{"compound": "C", "space_group": "Fd-3m", "system": "Pt on C's site", "method": "r2SCAN with HSE06 band edges", "highest stable charge [e]": 2, "lowest stable charge [e]": -1}